Q: What does r2SCAN give for V2RuN (space group P63/mmc)?
A: The magnetization M is 0.00 Bohr magnetons per atom.

Q: What does r2SCAN give for tetragonal AgHg2GaS4 (space group I-4)?
A: The magnetization M is 0.00 Bohr magnetons per atom.

Q: What does r²SCAN+rVV10 give for triclinic Hg8Cd7PtTe8Se8 (space group P1)?
A: The magnetization M is 0.00 Bohr magnetons per atom.

Task: estimate the r²SCAN+rVV10 result for DyCoSn (space group Pnma) (remark: 4f moments left out).
Answer: magnetization M 0.00 Bohr magnetons per atom